| compound | functional | remark | out-of-plane migration barrier through the layer from the landing site [eV] |
|---|---|---|---|
| one Pd atom on free-standing pristine monolayer 1H-WSe2, at 6% biaxial tension | RPBE on r2SCAN+rVV10 geometries | not checked against measurements; assumes that the spin changes freely | 1.91 |